DFT results

rhombohedral YTa3N6 (R3) by r2SCAN meta-GGA => V/N 12.2 Å³/atom
hexagonal TaMoMn4 (P6_3mc) by r2SCAN meta-GGA => K0 117 GPa
orthorhombic Y4ZrSi (Pbcm) by r2SCAN meta-GGA => ΔHf -0.34 eV per atom
4H-BaMnO3 by r2SCAN with spin-orbit coupling in second variation => r2SCAN orbital moment on the atom with the largest magnetic moment -0.014 μ_B
cubic CrCoRuSi (F-43m), double counting: fixed, bands: r2scan, kelvin: 600 by r2SCAN+DMFT at 600 K with a fixed double counting => magnetic-ion contribution to the states at the poorer edge of the DMFT gap (0 if there is no gap or a wide band sets it) 0.00 %
tetragonal Ti4CrGa14Ge (I4/m) by DFT (PBEsol) (remark: the magnetic order is undecided) => maximum local moment m_max 1.52 μ_B, magnetization 0.05 T, abs((N_↑ − N_↓)/(N_↑ + N_↓)) at EF 26 %, ferromagnetic stabilization energy relative to the lowest competing magnetic order 3 meV per magnetic atom
tetragonal Be3BO4 (P-42m) by HSE06 hybrid DFT => V/N 8.0 Å³/atom
NiAs-type CrSe (P63/mmc) by r2SCAN meta-GGA => ρ 5.65 g/cc, decomposition energy (negative if stable) 38 meV/atom, E_coh per atom 3.69 eV per atom, density of states at the Fermi energy 0.32 per eV per atom [expt.: density 6.1 g/cm³]